Calculated properties

Q: What does transition-state theory on rev-vdW-DF2//r2SCAN+rVV10 give for the reaction O-H* + Ru(tmm)(CO)3 → O-Ru(CO)3(tmm·H)* (Ru(tmm)(CO)3 = tricarbonyl(trimethylenemethane)ruthenium) at a full inhibitor layer of butyl(dimethylamino)dimethylsilane (bound by SiMe2(nBu)(NMe2) + H* → SiC6H15* + C2H7N; 0.7 per nm²) on SiOCH, modeled as methylated amorphous SiO₂ with 2.8 Si-CH₃ and 1.4 OH per nm² (1.45 nm² supercell, gas pressure 10 Pa) (remark: not checked against measurements; a higher saddle may lie on the way; an unconfirmed saddle; one patch of a glass that a learned potential made; the slab may have a lower form; with estimated vibrations)?
A: The Arrhenius E_a of the reaction from the adsorbed state at 250 °C is 1.52 eV, the log10 of the forward rate constant from the adsorbed state (s⁻¹) at 250 °C is -1.6, the log10 of the reverse rate constant in s⁻¹ at 250 °C is 6.0 and the log10 of the site-normalised forward rate (s⁻¹) at 250 °C, reverse step neglected is -11.0.

Task: estimate the transition-state theory on ωB97M-V//r2SCAN+rVV10 result for the reaction benzaldehyde → C7H6O* (in which the surface's Si-N bond parts) on a-Si₃N₄ with 4.3 NH₂/nm² and 4.3 NH/nm² (1.16 nm² supercell, gas pressure 10 Pa) (remark: r2SCAN+rVV10 missed its lab check on sticking probabilities; its edge-sharing tetrahedra may be unusually reactive; one patch of a glass that a learned potential made; the slab has a lower form).
Answer: Arrhenius E_a of the reaction from the adsorbed state at 250 °C 1.21 eV, log10 of the forward rate constant from the adsorbed state (s⁻¹) at 250 °C -0.6, log10 of the reverse rate constant in s⁻¹ at 250 °C -3.9 and log10 of the site-normalised forward rate (s⁻¹) at 250 °C, reverse step neglected -6.4